Simulation summary

HSE gives Ba4As2Te (Fd-3m, no. 227) a computed band gap of 1.85 eV.